Computed values

In4PAsSb2 in Pmm2 was studied in revPBE0 (remark: doubtful: it includes the strain energy of another functional's geometry), where its energy relative to the P-4m2 order equals -5.717 meV/atom. ordered Mg0.5Cd0.25Zn0.25Te in Pmm2 was studied in PET-OMat-S+D3(BJ) (machine-learned potential), where its energy relative to the P-4m2 order equals -3.230 meV/atom. Within r2SCAN, ordered In0.75Ga0.25Sb in I212121 is found to have an energy relative to the P-4m2 order of -4.631 meV/atom. Within HSE06, Cs3RbSe2 in Fmmm is found to have an energy relative to the P-4m2 order of -0.846 meV/atom.